optB88-vdW//rev-vdW-DF2 predicts that the reaction ZnCl* + H* → Zn* + HCl* on Ni(111) (remark: this method puts whole depositions too far uphill) has a reaction energy E_rxn, non-interacting separate adsorbates of 1.44 eV.
r²SCAN+rVV10//rev-vdW-DF2 predicts that bond scission in adsorbed SiHF3 yielding SiHF2* + F* on the Si/Ti-terminated (131) plane of the C54 polymorph of TiSi2 (Miller indices for a < b < c) (remark: not checked against measurements) has a reaction energy E_rxn, non-interacting separate adsorbates of -0.83 eV.
r²SCAN+rVV10 gives the reaction O-H* + MoCl5 → O-MoCl4* + HCl at a full inhibitor layer of methanesulfonic acid (bound by MeSO3H + OH* → CH3SO3* + H2O; 3.4 per nm²), less one molecule per cell, on amorphous SiO2 film surface with an areal OH density of 4.1/nm² (cell footprint 1.45 nm²) (remark: not checked against measurements; one patch of a glass that a learned potential made; the separated products may be too high; the slab has a lower form) a reaction energy from the separated reactants to the separated products of 0.34 eV.
RPBE//rev-vdW-DF2 gives the reaction CCH2CHC* → CCHCHC* + H* on Ru(0001) (remark: not checked against measurements) a reaction energy E_rxn, non-interacting separate adsorbates of -0.29 eV.
rev-vdW-DF2 gives the reaction Ta((CH3)3CN)(NH)* → Ta((CH3)3CNH)N* on N-terminated ε-TaN(10-11) (remark: this method puts whole depositions too far uphill) a reaction energy E_rxn, non-interacting separate adsorbates of 0.03 eV.
optB88-vdW//rev-vdW-DF2 gives cleavage of hydrogen from surface-bound CH3CH2CH3, with CH3CH2CH2 and H both staying adsorbed, on tetragonal MoSi2(112) terminated by silicon (remark: not checked against measurements) a reaction energy E_rxn, non-interacting separate adsorbates of -0.75 eV.
r²SCAN+rVV10//rev-vdW-DF2 gives the elementary step SiH2Cl* + * → SiHCl* + H* on Mo(321) (remark: not checked against measurements) a reaction energy E_rxn, non-interacting separate adsorbates of -0.43 eV.
optB88-vdW//rev-vdW-DF2 predicts that the reaction Mo(NH)Cl3* → MoNCl3* + H* on Mo/N-terminated β-Mo2N(001) (remark: this method puts whole depositions too far uphill; the program warned about an electronic state) has a reaction energy E_rxn, non-interacting separate adsorbates of -0.05 eV.
RPBE//rev-vdW-DF2 predicts that H2* → 2 H* on Ni/Si-terminated NiSi(111) (remark: not checked against measurements) has a reaction energy E_rxn, non-interacting separate adsorbates of -1.08 eV.
r²SCAN+rVV10//rev-vdW-DF2 gives SiH3OH* → SiH2OH* + H* on the Si-terminated Mo5Si3(110) surface (remark: not checked against measurements) a reaction energy E_rxn, non-interacting separate adsorbates of -0.68 eV.
optB88-vdW//r²SCAN+rVV10 predicts that the reaction [C2H5O]* + Hf(OtBu)4 → OtBu* + [C2H5O]Hf(OtBu)3 (Hf(OtBu)4 = tetrakis(tert-butoxo)hafnium) at a full inhibitor layer of ethanol (bound by EtOH → C2H5O* + ½ H2; 4.7 per nm²), less one molecule per cell, on bare Cu(111) (1.48 nm² cell) (remark: not checked against measurements) has a ΔE_r for forming the adsorbed products from the non-interacting reactants of -1.26 eV and a reaction energy from the separated reactants to the separated products of 0.06 eV.
rev-vdW-DF2//r²SCAN+rVV10 predicts that the reaction Ge2H6(g) → GeH3* + GeH3* (dissociative adsorption) at two neighbouring rebonded atoms at a step's foot (bare Si and bare Si) on otherwise H-covered Si(001)-2×1 with rebonded SB steps (4.73 nm² cell) (remark: not checked against measurements; other bonds change too; the product isn't quite the equation's) has a reaction energy relative to the separated reactants of -1.53 eV.
r²SCAN+rVV10//rev-vdW-DF2 predicts that the reaction Al(N(CH3)2)(Me-amd)* → Al(Me-amd)* + N(CH3)2* on Al-terminated θ-CuAl2(001) (Me-amd: N,N'-dimethylacetamidinate) (remark: this method puts whole depositions too far uphill) has a reaction energy E_rxn, non-interacting separate adsorbates of 0.16 eV.
optB88-vdW//rev-vdW-DF2 predicts that CHNH(ads) → CH(ads) + NH(ads) on mixed-terminated (Al/Co) CoAl(110) (remark: not checked against measurements) has a reaction energy E_rxn, non-interacting separate adsorbates of -0.27 eV.
r²SCAN+rVV10 gives the reaction Mo(MeCp)(CO)2(NO) → Mo(MeCp)(CO)(NO)* + CO* (Mo(MeCp)(CO)2(NO) = dicarbonyl(methylcyclopentadienyl)(nitrosyl)molybdenum) on bare Pt(111) (1.07 nm² cell) (remark: not checked against measurements; its electronic state is in doubt) a reaction energy to the adsorbed products relative to the separated reactants (annealed surface) of -4.47 eV.
r²SCAN+rVV10 predicts that the reaction [C4H7O2]* + HfCl4 → Cl* + [C4H7O2]HfCl3 at a full inhibitor layer of butanoic acid (bound by nPrCOOH + NH2* → C4H7O2* + NH3; 4.3 per nm²) on amorphous Si3N4 with surface densities of 4.3 NH2 and 4.3 NH per nm² (cell footprint 1.16 nm²) (remark: not checked against measurements; its edge-sharing tetrahedra may be unusually reactive; one patch of a glass that a learned potential made; the separated products may be too high; the slab has a lower form) has a reaction energy from the separated reactants to the separated products of 0.24 eV.
r²SCAN+rVV10 predicts that the reaction O-H* + MoO2Cl2 → O-MoO2Cl* + HCl at a full inhibitor layer of butanethiol (bound by BuSH + OH* → C4H9S* + H2O; 3.1 per nm²), less one molecule per cell, on amorphous Ta2O5 film surface with an areal OH density of 4.7/nm² (cell footprint 1.27 nm²) (remark: not checked against measurements; one patch of a glass that a learned potential made; the slab has a lower form) has a ΔE_r for forming the adsorbed products from the non-interacting reactants of -0.59 eV.
r²SCAN+rVV10//rev-vdW-DF2 gives the reaction TiCp(NH)Cl* → TiCpNCl* + H* on N/Ti-terminated TiN(100) (remark: this method puts whole depositions too far uphill) a reaction energy E_rxn, non-interacting separate adsorbates of 0.83 eV.
optB88-vdW//rev-vdW-DF2 gives the reaction CCCC* → CCC* + C* on Al-terminated γ-TiAl(110) (remark: not checked against measurements) a reaction energy E_rxn, non-interacting separate adsorbates of -0.64 eV.
rev-vdW-DF2 gives the reaction cyclo[CH(SiCl)CHCHCHCH]* → (Cp)* + SiCl* on Si-terminated ZrSi2(021) (axes c < a < b) (remark: not checked against measurements) a reaction energy E_rxn, non-interacting separate adsorbates of -0.58 eV.
r²SCAN+rVV10 predicts that the reaction O-H* + SiMe(NMe2)3 → O-SiMe(NMe2)2* + HNMe2 (SiMe(NMe2)3 = tris(dimethylamino)(methyl)silane) on amorphous Al2O3 film surface with an areal OH density of 7.2/nm² (cell footprint 1.11 nm²) (remark: not checked against measurements; one patch of a glass that a learned potential made; the slab has a lower form) has a reaction energy from the separated reactants to the separated products of -1.19 eV.
r²SCAN+rVV10//rev-vdW-DF2 gives the step in which adsorbed Ta(CH3)3Cl and adsorbed Al(CH3)2Cl2 react to give adsorbed Ta(CH3)4Cl and adsorbed Al(CH3)Cl2 on Al-terminated Al3Ta(110) (remark: this method puts whole depositions too far uphill) a reaction energy E_rxn, non-interacting separate adsorbates of 0.30 eV.
rev-vdW-DF2//r²SCAN+rVV10 gives the reaction Ga (adatom) + In (top layer) → Ga (top layer) + In (adatom) (an adatom's exchange into the top layer) on clean InN(11-20) (1.40 nm² cell) (remark: not checked against measurements) an E_rxn of -1.06 eV and a reaction energy to the product, at the best site found of -1.05 eV.
HSE06-D3(BJ)//r²SCAN+rVV10 gives the reaction [C2H3O2]* + MoO2Cl2 → Cl* + [C2H3O2]MoO2Cl* at a full inhibitor layer of acetic acid (bound by AcOH + OH* → C2H3O2* + H2O; 5.7 per nm²), less one molecule per cell, on wurtzite-structure (B4) CoO(0001) with 5.7 bridging OH per nm², standing in for the native oxide of cobalt (cell footprint 1.40 nm²) (remark: not checked against measurements) a ΔE_r for forming the adsorbed products from the non-interacting reactants of -0.91 eV.